First-principles data

gaseous AlH(CH3)Cl, 10 Pa in a N2 background of 100 Pa; unimolecular rate theory on r2SCAN-D4//PBE0-D3(BJ) (remark: the same calculation in ωB97M-V missed its lab check on main-group rates); log10 k_uni (k_uni in s⁻¹, summed over all one-step decomposition channels) at 100 °C -26.2; log10 k_uni (k_uni in s⁻¹, summed over all one-step decomposition channels) at 200 °C -17.7; log10 k_uni (k_uni in s⁻¹, summed over all one-step decomposition channels) at 300 °C -12.1; log10 k_uni (k_uni in s⁻¹, summed over all one-step decomposition channels) at 400 °C -8.1; T_dec (total one-step unimolecular decomposition rate = 0.01 s⁻¹) 660 °C
gaseous Al(N(CH3)2)2(acac), 10 Pa in 100 Pa of N2, acac: acetylacetonate; unimolecular rate theory on r2SCAN-D4//PBE0-D3(BJ) (remark: the same calculation in ωB97M-V missed its lab check on main-group rates); log10 k_uni (k_uni in s⁻¹, summed over all one-step decomposition channels) at 100 °C -8.0; log10 k_uni (k_uni in s⁻¹, summed over all one-step decomposition channels) at 200 °C -2.4; log10 k_uni (k_uni in s⁻¹, summed over all one-step decomposition channels) at 300 °C 1.3; log10 k_uni (k_uni in s⁻¹, summed over all one-step decomposition channels) at 400 °C 3.4; T_dec (total one-step unimolecular decomposition rate = 0.01 s⁻¹) 210 °C
gaseous Cu(dmap)2, 10 Pa in 100 Pa of N2, dmap: 1-dimethylamino-2-propoxide; unimolecular rate theory on ωB97M(2)//PBE0-D3(BJ) (remark: the same calculation in ωB97M-V missed its lab check on main-group rates); log10 k_uni (k_uni in s⁻¹, summed over all one-step decomposition channels) at 100 °C -7.7; log10 k_uni (k_uni in s⁻¹, summed over all one-step decomposition channels) at 200 °C -3.2; log10 k_uni (k_uni in s⁻¹, summed over all one-step decomposition channels) at 300 °C -0.2; log10 k_uni (k_uni in s⁻¹, summed over all one-step decomposition channels) at 400 °C 1.9; T_dec (total one-step unimolecular decomposition rate = 0.01 s⁻¹) 235 °C
gaseous AlHF2, 10 Pa in a N2 background of 100 Pa; unimolecular rate theory on ωB97M-V//PBE0-D3(BJ) (remark: this method missed its lab check on main-group rates); log10 k_uni (k_uni in s⁻¹, summed over all one-step decomposition channels) at 100 °C -30.2; log10 k_uni (k_uni in s⁻¹, summed over all one-step decomposition channels) at 200 °C -21.3; log10 k_uni (k_uni in s⁻¹, summed over all one-step decomposition channels) at 300 °C -15.6; log10 k_uni (k_uni in s⁻¹, summed over all one-step decomposition channels) at 400 °C -11.7